DFT results

Calculations on GdMgRuB$_6$ (space group #55) (U: 5, valence: 3) with r2SCAN+U, with Gd³⁺ and U = 5 eV yield a top of the occupied 4f states (r2SCAN+U) of -7.1 eV and a lowest empty 4f level in r2SCAN+U of 4.4 eV.